[HSE06] 3C-silicon carbide (#216), Al_Si, atoms exchanged with reservoirs of the pure elements (remark: not checked against measurements): formation energy with Fermi level in mid gap = 1.35 eV, most stable charge with Fermi level in mid gap = -1 e, formation energy with Fermi level at valence band top (charge -1) = 2.46 eV
[HISS] model 2 of the a-SiO2/a-InGaZnO4 interface with a nearby O vacancy and added F, 1.7 Å deep in a-SiO2, measured from interface 1 (remark: one site in one model; includes a wider rearrangement of the stack; not checked against measurements): binding energy (positive if bound) relative to a free F atom (Fermi level at the CBM of amorphous InGaZnO4) = 6.15 eV
[r2SCAN] polar orthorhombic (Pca21) Hf0.5Zr0.5O2 with Gd on 12.5% of the cation sites and compensating vacancies on 3.12% of the O sites, (111) film, equibiaxial strain 0%, one SQS realization, cell contents Hf14Zr14Gd4O62 (remark: not checked against measurements): mean static permittivity (at fixed strain) = 24.9, static permittivity normal to the film (at fixed strain) = 24.4, mean optical permittivity = 4.73, static permittivity along the long axis a (at fixed strain) = 21.1, static permittivity along b (at fixed strain) = 25.4, static permittivity along the polar axis c (at fixed strain) = 28.3
[r2SCAN] InGaZnO4 (amorphous, quench rate = 3 K/ps), Ga atom (bonded to 4 O; 2.47 Å from the defect) at an O vacancy holding one H (charge -1; as H on metal; the missing O was bonded to 3 In; nearest metals In at 1.9 Å, In at 1.9 Å, In at 2.0 Å, Zn at 2.9 Å and Ga at 3.5 Å) (remark: such values missed their lab check; a learned potential made the glass; metals trap two of the electrons, and in HSE06 such forms are almost never as stable as charge +1; includes a lasting rearrangement of the glass): quadrupole coupling C_Q of ⁷¹Ga = 27.0 MHz, field-gradient asymmetry η = 0.32
[PBEsol] Al (Fm-3m), Bi on Al's site at the 1/2⟨110⟩ edge dislocation, Burgers vector 1/2⟨110⟩, line along ⟨112⟩, glide plane (111), one defect per 9.8 Å of line: distance from Bi to its nearest atom (in the bulk) = 2.97 Å, Löwdin charge of Bi (in the bulk) = 0.32 e
[r2SCAN] cubic ruthenium aluminide (#221), vacancy-mediated Co diffusion, Ru-substitutional, in a pair with V_Ru, rich limits at Δμi = 0 or zero vacancy formation energy, whichever is reached first, without other compounds (remark: this method missed its lab check; an upper bound; diffusion in real samples may be far faster): activation energy of diffusion with equilibrium vacancies (Ru-rich) = 3.91 eV, activation energy of diffusion with equilibrium vacancies (Al-rich) = 2.49 eV
[harmonic transition-state theory on RPBE//rev-vdW-DF2] reaction Ni(tmeda)Cl2* → Ni(CH3N(CH3)CH2CHN(CH3)CH3)Cl2* + H* on Al/Ni-terminated NiAl(110) precovered with 6.1 Cl per nm², 1.64 nm² cell, tmeda: tetramethylethylenediamine (remark: the layer rearranges into a higher form than its reference, and a lower one may exist; the search may have missed a lower arrangement of the layer; may be too fast, as any rise to the separated fragments isn't counted; may be bound too weakly, as this method favours another spin): log10 of the forward rate constant in s⁻¹ (200 °C) = -17.8, log10 of the forward rate constant in s⁻¹ (300 °C) = -12.4, log10 of the forward rate constant in s⁻¹ (400 °C) = -8.6, log10 of the reaction probability per collision from the gas (300 °C, if the layer doesn't block it) = -31.1
[LAK on r²SCAN geometries] a-InGaZnO (In:Ga:Zn = 3:1:2), In atom (neighbours O at 2.07, 2.08, 2.13, 2.20, 2.30 and 2.57 Å; nearest metal Ga at 3.34 Å; 2.49 Å from the defect) at interstitial H (charge +1; as a hydroxyl; nearest metals Zn at 2.4 Å, In at 2.5 Å, In at 2.7 Å, Ga at 3.0 Å and In at 3.0 Å) (remark: such values missed their lab check, which had only other elements; a learned potential made the glass): quadrupole coupling C_Q of ¹¹⁵In = -282 MHz, field-gradient asymmetry η = 0.84
[rev-vdW-DF2] cyclo-CCHCH2CH2CHCH_ads at the Co(0001) surface (remark: this method missed its lab check): formation energy (against CH4(g) and H2(g)) = 5.53 eV
[optB88-vdW//r²SCAN+rVV10] bare Ge(100) slab with buckled Ge–Ge dimers in p(2×2) periodicity, reaction PCl3 → PCl2* + Cl*, simulation cell cross-section 1.28 nm² (remark: r2SCAN+rVV10 missed its lab check on barriers; a lower path may exist): activation barrier (from the adsorbed state) = 0.16 eV, transition-state energy (relative to the separated reactants) = -0.63 eV
[PBEsol on r²SCAN geometries] Si0.5Ge0.5(100)-(2×1), with one H on each dimer atom, then modified (added HF: 1.6 per nm²), recoil ejection of SiF2 from the surface, kick along the outward normal to the group SiF2 as a whole, which has 1 Si-Si and 1 Si-Ge bonds to the surface and whose Si lies 1.45 Å below the highest atom, 1.22 nm² cell at 0 K (remark: not checked against measurements): frozen-atom removal energy (to take neutral SiF2 far away with every atom frozen) = 3.31 eV
[PBE0-D3(BJ) on r²SCAN+rVV10 geometries] SiCO glass without hydrogen (carbon content 9 at.%, represented by Si42C10O64), reaction Si-O + H2 → Si-H + H-O of one molecule with one Si-O bond, single 1.67 Å bond picked for low TS energy, attacked Si 4-fold coordinated by O, leaving O 2-fold coordinated by Si, bond angle at that O 158° (remark: not checked against measurements; the glass is a bond-switching model): energy of the molecule beside the bond before it reacts (relative to the free gas and the empty glass) = -0.13 eV
[PBEsol] cubic copper (#225), step-edge kink (close-packed B step with triangular microfacets) on the (111) facet, no reconstruction, (13 15 7) vicinal surface with 7.3 Å wide terraces and a kink-kink distance of 8.8 Å, average for 11-fold coordinated Cu atoms (neighbors within 3.03 Å): outward displacement from the bulk site (normal to the vicinal surface) = 0.03 Å, mean change in its bond lengths from the bulk = -0.3 %, centre of its occupied d states (relative to the Fermi level) = -2.82 eV
[harmonic transition-state theory on rev-vdW-DF2] decomposition of adsorbed CHNH to adsorbed CNH and adsorbed H on silicon-terminated HfSi(210) (indexed with b < c < a) (remark: this method missed its lab check on barriers): log10 of the forward rate constant in s⁻¹ (200 °C) = 6.2, log10 of the forward rate constant in s⁻¹ (300 °C) = 7.5, log10 of the forward rate constant in s⁻¹ (400 °C) = 8.5, log10 of the backward rate constant in s⁻¹ (300 °C, per site at unit coverages) = 9.6
[r²SCAN-D4//ωB97X-D3(BJ)] reaction CoCl(CO)2(g) + e⁻ → CoCl(CO)⁻(g) + CO(g) (remark: not checked against measurements): thermochemical threshold energy at 0 K = -0.73 eV
[r2SCAN] interstitial Sn impurity in hydrogenated silicon nitride dielectric (amorphous SiN:H, [H] = 20 at.%), total charge 0, sample mean over the set of cells (remark: the glass is a bond-switching model; the guest binds to a flaw of the glass in some cells): Bader charge of Sn (at the start of migration) = 1.10 e, net spin moment (at the start of migration) = 0 μB, distance from Sn to its nearest atom (at the start of migration) = 1.79 Å, strain energy of the glass (at the start of migration) = 4.95 eV
[ωB97X-D3(BJ)] gaseous BH2(SiH3)⁺, doublet, cation of: (silyl)borane: zero-point energy = 1.194 eV, lowest harmonic wavenumber = 75 cm-1, highest harmonic wavenumber = 2830 cm-1
[r²SCAN + T-matrix and Boltzmann transport] cubic magnesium oxide (#225), Pt_Mg, +2 charge state, 1 × 10²⁰ defects per cm³, excluding phonon scattering by free carriers (remark: this method missed its lab check on dopants that give free carriers; the defect's scattering is probably a little low): mean phonon-defect scattering rate (2 THz) = 5.8 ns⁻¹, mean phonon-defect scattering rate (3 THz) = 52 ns⁻¹, mean phonon-defect scattering rate (4 THz) = 310 ns⁻¹, mean phonon-defect scattering rate (6 THz) = 150 ns⁻¹, mean phonon-defect scattering rate (8 THz) = 78 ns⁻¹, mean phonon-defect scattering rate (12 THz) = 160 ns⁻¹
[RPBE//rev-vdW-DF2] elementary step CH3CH* + * → CH3C* + H* on tetragonal MoSi2(112) with Si termination (remark: not checked against measurements): reaction energy (each species adsorbed separately) = -0.27 eV
[ωB97X-D3(BJ)] gaseous RuH2(PF3)2⁺, doublet, rearranged, cation of: dihydridobis(trifluorophosphine)ruthenium: zero-point energy = 1.011 eV
[r²SCAN+rVV10] bare (0001) face of ruthenium, (cyclopentadienyl)tris(dimethylamido)hafnium adsorbed on a full inhibitor layer of acetic acid (bound by AcOH → C2H3O2* + ½ H2; 7.6 per nm²), simulation cell cross-section 1.57 nm² (remark: not checked against measurements): molecular adsorption energy (negative if bound) = -0.59 eV
[HSE06 on r²SCAN+rVV10 geometries] m-HfO2 (001) slab in vacuum (P21/c, 6 cation layers), with 1 adsorbed HF per face in a 26 Å² surface unit cell (remark: this method missed its lab check; sensitive to the arrangement of H; the k-mesh can miss a band edge): ionisation energy (from the bulk band edge, mean of both faces) = 8.62 eV
[CCSD(T)//ωB97X-D3(BJ)] gas-phase ion-pair formation e⁻ + GeHMeCl → GeHCl⁻ + CH3⁺ + e⁻ (remark: not checked against measurements): thermochemical threshold energy at 0 K = 10.28 eV
[HSE06] tetragonal CuNb4Si (#124), after r2SCAN structural relaxation: ballistic conductance per area (across the (001) plane) = 0.662 ×10¹⁵ S/m², ballistic conductance per area (across the (100) plane) = 0.409 ×10¹⁵ S/m², ballistic conductance per area (across the (110) plane) = 0.423 ×10¹⁵ S/m², ballistic conductance per area (across the (101) plane) = 0.614 ×10¹⁵ S/m², ballistic conductance per area (across the (111) plane) = 0.584 ×10¹⁵ S/m²
[r²SCAN on r²SCAN+rVV10 geometries] bare C54-TiSi2(001), C atom (bonded to O and 2 C, and to Si of the surface) of intact adsorbed acetone, coverage 0.64 per nm² (remark: the thin slab distorts; the surface is metastable, as it has a lower form): Bader charge of C (ground state) = -0.10 e, Bader charge of C (with the core hole, counting its charge) = -0.78 e, adsorbate's gain of Bader electrons with the core hole (which overstates the charge transfer) = 0.49
[HSE06-D3//r²SCAN+rVV10] hexafluorobutadiene adsorbed on hydroxylated α-Al2O3(0001), with 15.3 bridging OH per nm², coverage 0.73 per nm², intact (remark: not checked against measurements): adsorption energy (negative if bound) = -0.57 eV
[HSE06] orthorhombic B3V2 (#63) (remark: not checked against measurements): ballistic conductance per area (across the (111) plane) = 0.752 ×10¹⁵ S/m², ballistic conductance per area (mean over all planes) = 0.728 ×10¹⁵ S/m²
[r²SCAN+rVV10] hydroxylated low-quartz SiO2(0001) with 9.7 geminal Si-OH per nm², etch step (*O)2SiF2 + H2O(g) → (*O)SiF2(OH) + *OH (H2O breaking the Si-O back bond), 1.44 nm^2 surface supercell (remark: not checked against measurements): adsorption energy before reaction (negative if bound) = -0.73 eV, reaction energy (from the separated reactants to the product) = -0.35 eV
[r2SCAN] diamond cubic silicon, B_Si–Te_Si complex, charge +1, C3v symmetry, atom: the defect's B, with 3 Si and 1 Te as neighbours: on-site force constant (stiffest axis, with all other atoms held) = 13.9 eV/Å², on-site force constant (middle axis, with all other atoms held) = 13.7 eV/Å², on-site force constant (softest axis, with all other atoms held) = 6.28 eV/Å²
[r²SCAN ΔSCF on r²SCAN+rVV10 geometries] adsorbate-free W (110) facet, Cl atom (in Cl2Mo; bonded to Mo, and to W of the surface; one of 2 alike) of reacted MoCl5 (split into Cl2Mo (on W) and 3 × Cl (on W)), 0.88 nm⁻² coverage (remark: not checked against measurements; other products may be lower): core-level Cl 2p3/2 binding-energy shift (relative to Cl bonded to H in gaseous HCl, after adding the adsorbate-free surface's work function) = -3.54 eV, initial-state part of the Cl 2p3/2 shift (relative to Cl bonded to H in gaseous HCl, after adding the adsorbate-free surface's work function) = 0.64 eV, final-state (screening) part of the Cl 2p3/2 shift (relative to Cl bonded to H in gaseous HCl, after adding the adsorbate-free surface's work function) = -4.18 eV
[CCSD(T)//ωB97X-D3(BJ)] gaseous SnFCl, name: chlorofluorotin (remark: not checked against measurements): vertical ionization energy = 10.72 eV, adiabatic ionization energy = 10.49 eV, vertical electron affinity = 1.15 eV, adiabatic electron affinity = 1.33 eV, anion vertical detachment energy = 1.49 eV
[r²SCAN+rVV10] HfCp(NMe2)3 adsorbed on bare Ti(0001), molecular adsorption, coverage 0.84 nm⁻² (remark: the slab's magnetism is unchecked; the slab's magnetism is probably much exaggerated; at best metastable, as a reacted form is lower in r2SCAN+rVV10; some Bader basins are ill defined): net Bader charge on the adsorbate = -2.17 e